r2SCAN-D4//ωB97X-D3(BJ) predicts that the gas-phase EI fragmentation pathway MoF3Cl2 + e⁻ → MoF3Cl + Cl⁺ + 2e⁻ (remark: not checked against measurements) has a thermochemical threshold at 0 K of 15.81 eV.
B2GP-PLYP-D3(BJ)//ωB97X-D3(BJ) predicts that ion-pair production in the gas phase (e + TiF(OH)3 → TiF(OH)2⁺ + OH⁻ + e) (remark: not checked against measurements) has a thermochemical threshold at 0 K of 10.69 eV.
ωB97M-V//ωB97X-D3(BJ) predicts that the gas-phase ion-pair formation e⁻ + CF3C≡CF → C3F3⁺ + F⁻ + e⁻ (parent molecule: tetrafluoropropyne) (remark: not checked against measurements) has a thermochemical threshold at 0 K of 9.66 eV.
r2SCAN-D4//ωB97X-D3(BJ) gives the gas-phase dissociative ionization e⁻ + IrCp(CO)(NH3) → IrCp(NH3) + CO⁺ + 2 e⁻ (remark: not checked against measurements) a thermochemical threshold at 0 K of 16.97 eV.